Simulation summary

Calculations on the (1 1 0) facet of VPtGa in I4mm (3.9 Å slab) with PBEsol yield an E_vac − EF of 4.69 eV.
Calculations on the (1 0 1) facet of TaIr2 in I41/amd (7.7 Å slab) with PBEsol yield a DOS near EF (about ±0.2 eV) of 0.741 states/eV per atom.
With BLYP, we obtain for the (1 1 0) facet of CuAu5Sn4 in I4 (11.8 Å slab) an E_vac − EF of 3.81 eV.
Calculations on the (0 0 1) facet of ordered CaSe0.8Te0.2 in I4/m (9.0 Å slab) with HSE12+SOC yield a theoretical minimum direct energy gap of 3.220 eV.
Calculations on In2GaTeSe2 in P3m1 with HSE06+D3(BJ) (remark: doubtful: it includes the strain energy of another functional's geometry) yield a formation energy per atom of -0.50 eV per atom.
With HSE03, we obtain for BaPt2Sb2 in C2/m a DOS near EF (about ±0.2 eV) of 0.490 states/eV per atom.
Calculations on the (1 0 0) facet of Ba2Cu2O3 in C2/m (19.4 Å slab) with SG4 yield an ionisation energy of 3.33 eV.
Calculations on the (1 0 0) facet of Nb4CrN5 in I4/m (3.4 Å slab) with r2SCAN yield a surface energy γ of 1.45 J/m².
With r2SCAN, we obtain for H_i⁰ in MgCdZnS3 in Cm (36-atom host supercell) a total spin magnetic moment of the cell of 1 μ_B and a max. atomic spin moment ms of 0.164 μ_B.
With PBEsol, we obtain for Ag2Cu3 in P4/nmm a DOS near EF (about ±0.2 eV) of 0.313 states/eV per atom.
With PBEsol, we obtain for Lu substituting for Sc (site 2 of 2) in Sc4ZnC2Bi in P-6m2 (1 in 16) a substitutional energy of -0.04 eV.
With BLYP, we obtain for a (100) thin film of Fe7Ni3 (slab thickness ca. 13 Å, Miller indices {110} in the underlying cubic lattice, Co substitution at the outermost Fe positions) a theoretical Eg of 0.00 eV.